First-principles data

gas-phase reaction Hf(NEtMe)4 → Hf(NHMe)(NEtMe)3 + C2H4
functional: ωB97M-V//PBE0-D3(BJ)
remark: not checked against measurements
heat of reaction at 298 K (ΔH, negative if exothermic): 77.0 kJ/mol
G(products) − G(reactants) at 298 K and 1 bar: 27 kJ/mol
G(products) − G(reactants) at 500 K and 1 bar: -9 kJ/mol
G(products) − G(reactants) at 700 K and 1 bar: -45 kJ/mol

tetragonal tin monoxide, Li-on-Sn substitution
functional: hybrid DFT (HSE06)
remark: this method missed its lab check
max. stable charge state q: 0.00 e
minimum stable charge state: -1 e